crystal, system, functional, remark, ⁷⁵As isotropic hfcc [MHz], ⁷⁵As anisotropic hyperfine constant b (A∥ = a + 2b) [MHz]
zinc blende GaAs, "zirconium-for-gallium substitution (Zr(Ga)), charge 0, spin 1/2, about D2 symmetry, nucleus: As with 4 Ga at 2.44 to 2.45 Å, 6.22 Å from the atom with the most spin, mean of 4 alike", HSE06 hybrid DFT, the isotropic part lacks core polarization; in a test radical the isotropic part was over 25% off the all-electron value, 9.00, 0.86